| crystal | space group | method | relative total energy (I4/mmm phase taken as zero) [meV per atom] |
|---|---|---|---|
| SnSe | F-43m | DFT-r2SCAN | 279.8 |